Simulation summary

HSE06 predicts that the neutral point defect Zr_Nb (site 2 of 2) in ZrNb₂N₃ [R32] (simulation box of 48 atoms) has a density of states within about 0.4 eV of the Fermi level of 0.263 states/eV per atom.